Simulation summary

When interstitial As in 2H-MoSe2 (P63/mmc) is calculated with r²SCAN+rVV10 with HSE06 band edges (remark: a lower state may be missing), the ZPL energy for electron capture by the +2 charge state is 0.99 eV, the Franck–Condon shift for electron capture at charge +2 is 0.03 eV and the emission linewidth at 300 K for electron capture by the +2 charge state is 0.09 eV.
We ran DFT-r2SCAN on an O vacancy holding one H in amorphous In-Ga-Zn oxide (In:Ga:Zn = 2:1:3) (charge +1, with H bonded to Ga at 1.65 Å, In at 2.16 Å, and 2.73 Å from the nearest O) (remark: a learned potential made the glass; this method's wavenumbers just missed their lab check) and found that its highest hydrogen mode frequency, harmonic is 1571 1/cm and its Bader charge of H is -0.49 e.